Calculated properties

At the PET-OMAD-S (machine-learned potential) level, arsenic incorporated on the antimony sublattice in Ga2In2P3Sb (space group Pm) (substituted fraction x = 1/4) shows a substitution energy of -0.78 eV.